Calculations on a surface Co atom (bonded to 9 Co, and to Cl of the adsorbate; 0.1 Å above the adsorbate-free surface's top heavy atom; one of 7 alike) beside the adsorbed product of the step MoOCl4 → MoOCl3* + Cl* on bare Co(0001) (coverage 1.19 per nm²) with r2SCAN on r2SCAN+rVV10 geometries (remark: the product may have lower forms) yield a Bader charge of Co (ground state) of 0.14 e, a Bader charge of Co (with the core hole, counting its charge) of 0.01 e, a local spin moment of Co (ground state) of 1.86 μB, a local spin moment of Co (with the core hole) of 0.53 μB and a range of the initial-state Co 2p3/2 shifts over the like atoms (highest less lowest) of 0.08 eV.